{"compound": "NbAg3Se2S2", "space_group": "Cmm2", "system": "missing Nb atom", "method": "hybrid DFT (HSE06)", "remark": "further charges may be stable", "charge-state transition level (+/0) referenced to the VBM [eV]": 0.60, "charge-state transition level (+/0) under the CBM [eV]": 1.68, "charge-state transition level (0/-) referenced to the VBM [eV]": 1.00, "charge-state transition level (0/-) under the CBM [eV]": 1.28}
{"compound": "orpiment (As2S3)", "system": "(0 1 0) face, outermost layer S, subsurface S and As, from the bulk band edges", "method": "hybrid DFT (HSE06)", "electron affinity χ [eV]": 3.61}
{"compound": "(10-11)-oriented CoZnF6 surface", "space_group": "R-3", "system": "outermost layer a half-occupied layer of Zn, subsurface F, from the bulk band edges", "method": "r2SCAN+U", "electron affinity χ [eV]": 8.30}
{"compound": "Ga2InAs3", "space_group": "Cc", "system": "O atom occupying an As lattice site, at (0.36, 0.41, 0.11), Wyckoff 4a", "method": "r2SCAN+rVV10 with HSE06 band edges", "charge-state transition level (+/-) referenced to the VBM [eV]": 0.66, "charge-state transition level (+/-) under the CBM [eV]": 0.35}
{"compound": "CaFe2O4-type La2BaO4", "system": "missing Ba atom, at the defect's most favorable μ limit", "method": "r2SCAN with HSE06 band edges", "defect formation energy at the valence band maximum (q = +1) [eV]": 2.53, "defect formation energy at the valence band maximum (q = 0) [eV]": 2.95, "defect formation energy at the valence band maximum (q = -2) [eV]": 4.63}
{"compound": "(0 0 1)-oriented zeta phase Zn13Fe surface", "system": "outermost layer Zn, subsurface 2 Zn", "method": "DFT (r2SCAN)", "workfunction [eV]": 4.20}
{"compound": "(1 0 0)-oriented Sc4O4S3 surface", "space_group": "Amm2", "system": "outermost layer a half-occupied layer of ScO, subsurface S, from the bulk band edges", "method": "DFT (r2SCAN)", "E_vac − E_VBM [eV]": 5.37}
{"compound": "zavaritskite (BiOF)", "system": "(1 0 0) face, outermost layer BiOF, subsurface BiOF, from the bulk band edges", "method": "hybrid DFT (HSE06)", "E_vac − E_VBM [eV]": 6.16}